PET-OMat-S (machine-learned potential) predicts that BCuS2 in P21, monoclinic has a VRH shear modulus G of 33.52 GPa, an E_Hill of 84.67 GPa, a Poisson's ratio νH in the Hill approximation of 0.263, a longitudinal wave velocity of the polycrystalline aggregate of 5.365 km s⁻¹, a transverse sound velocity vt of the polycrystalline aggregate of 3.042 km s⁻¹ and a θD from elastic constants of 400.7 K.
PET-MAD-S 1.6 (machine-learned potential) predicts that Fr3CuAg2Sb2 in C2/m has a VRH shear modulus G of 5.61 GPa, an E_Hill of 15.30 GPa, a maximum phonon frequency at Γ (simulation cell) of 227.0 1/cm, a Poisson's ratio νH in the Hill approximation of 0.364, a longitudinal wave velocity of the polycrystalline aggregate of 2.004 km s⁻¹ and a transverse sound velocity vt of the polycrystalline aggregate of 0.928 km s⁻¹.